1. MgVO3 [Cmcm], bands: r2scan: DFT (r2SCAN) energy width W of the d bands nearest the Fermi level 0.75 eV, magnitude of the largest tight-binding hopping matrix element of the frontier d bands 0.125 eV, variation in orbital energy among the frontier d orbitals 0.00 eV